Simulation summary

RPBE ΔSCF on r2SCAN+rVV10 geometries run on bare Pt(111), C atom (in C3NiO3; bonded to O and Ni) of the adsorbed product of the step Ni(CO)4 → Ni(CO)3* + CO*, coverage 0.94 per nm² (remark: not checked against measurements; the program warned about the relaxation's electronic state; the product may have lower forms) finished: C 1s CLS with the bare substrate's work function added, vs. gaseous Ni(CO)4 (C site bonded to O and Ni) = -2.27 eV